formula	symmetry	case	theory	remark	result
Ge5Si3	Pmm2	-1.5% uniaxial strain parallel to [100]	DFT-r2SCAN	-	strain-induced change in total energy 2.515 meV/atom; uniaxial stress σ (positive in tension) -2.389 GPa
MoSeS	C2/m	+2% biaxial strain in the (100) plane, other dimensions held	GFN1-xTB (tight binding)	doubtful: it relaxed to a cell whose proportions differ from the given one's by over 8%	strain-induced change in total energy 7.962 meV/atom; average in-plane stress (σxx + σyy)/2 (tensile > 0) 3.218 GPa